First-principles data

crystal  space group  case  theory  result
BaSrSn2S4  P2/m  -  r²SCAN  minimum optical phonon frequency ω_min at the Γ point (imaginary modes negative) -73.60 cm^-1; mean electronic dielectric constant ε∞ 7.377; mean long-wavelength refractive index 2.716
Ba2LuTaO6  Fm-3m  -  MACE-MPA-0+D3(BJ) (machine-learned potential)  minimum optical phonon frequency ω_min at the Γ point (imaginary modes negative) 28.98 cm^-1
BSi2As  I-42d  (100) biaxial strain, ε∥ = +1%, ε⊥ = 0  LDA  minimum optical phonon frequency ω_min at the Γ point (imaginary modes negative) 150.0 cm^-1
In3GaBi4  P-43m  -  PBEsol  minimum optical phonon frequency ω_min at the Γ point (imaginary modes negative) 18.37 cm^-1
BNbO4  F-43m  +2% equibiaxial strain in (001)  PBEsol  minimum optical phonon frequency ω_min at the Γ point (imaginary modes negative) 69.21 cm^-1; mean electronic dielectric constant ε∞ 2.841; mean long-wavelength refractive index 1.685; double refraction (ne − no) -0.036
MgAg2GeS4  P-42m  -  PBEsol  minimum optical phonon frequency ω_min at the Γ point (imaginary modes negative) 26.11 cm^-1; mean κ_lat (T = 300 K) 1.375 W/m-K; κL perpendicular to c at 300 K 1.542 W/m-K; direction-averaged lattice contribution to the thermal conductivity at 300 K with every element isotopically pure 1.383 W/m-K
Mg4AlSn  P4/mmm  -  HSE06  minimum optical phonon frequency ω_min at the Γ point (imaginary modes negative) 101.0 cm^-1
Ga3Al2P2Sb3  R3m  +2.25% shear strain between [11-20] and [1-100]  PET-OMat-S (machine-learned potential)  minimum optical phonon frequency ω_min at the Γ point (imaginary modes negative) 34.16 cm^-1
Ti3PtCo2  P4/mmm  -  PET-OMat-S (machine-learned potential)  minimum optical phonon frequency ω_min at the Γ point (imaginary modes negative) 58.98 cm^-1
Ca2ScBiO6  R-3  -  optPBE-vdW  minimum optical phonon frequency ω_min at the Γ point (imaginary modes negative) 59.96 cm^-1
WPtCu  P4/nmm  -1% equibiaxial strain in (110)  MACE-MPA-0 (machine-learned potential)  minimum optical phonon frequency ω_min at the Γ point (imaginary modes negative) 40.81 cm^-1
CaZr2Ni2  I4/mmm  in the CaZr2Ir2 lattice  HISS  minimum optical phonon frequency ω_min at the Γ point (imaginary modes negative) 96.66 cm^-1